First-principles data

r²SCAN predicts that Ir2 Ni8 Rh1 in C2/m, #12 has a ħω_p of 4.17 eV, a root mean square (RMS) electron velocity on the Fermi surface of 2.75 ×10⁵ m/s, a ρ0λ product of 9.30 ×10⁻¹⁶ Ω m², a plasma frequency along the direction where it is lowest of 3.90 eV, a maximum plasma energy ħω_p of 4.33 eV and a resistivity scaling figure of merit ρλ for the best axis of 8.07 ×10⁻¹⁶ Ω m².
r²SCAN predicts that yttrium diselenide in P4/nmm, #129 has an electric field gradient Vzz at Y of -1.68 ×10²¹ V/m² and an yttrium electric field gradient (EFG) asymmetry parameter of 0.00.